Calculated properties

At the DFT-r2SCAN level, hexagonal WC [P$\bar{6}$m2] (ε_[11$\bar{2}$0] = -3%, uniaxial) shows a mean transverse strain of 0.617 %.

According to MGGAC, SnMgH$_6$ [P312] has a hole mass (harmonic mean over directions) of 0.960 m_e.